First-principles data

Cs2RbScF6 [Fm-3m] by HISS (remark: doubtful: it includes the strain energy of another functional's geometry) => mixing energy relative to Cs3ScF6 and Rb3ScF6 in the Fm-3m structure -34.51 meV atom⁻¹